DFT results

At the r²SCAN level, interstitial O near the interface of amorphous Hf0.5Zr0.5O2 on amorphous SiO2 (1.2 Å into the amorphous Hf0.5Zr0.5O2 from interface 1, bonded to 3 Zr at charge +1, bonded to 3 Zr at charge -2) (remark: one site in one model; shallow levels aren't counted; includes a wider rearrangement of the stack; the defect moves or rebonds away from this site) shows a stable charge state q at E_F = E_V (amorphous Hf0.5Zr0.5O2) of 0.00 e and a stable charge state at the CBM of amorphous Hf0.5Zr0.5O2 of -2 e.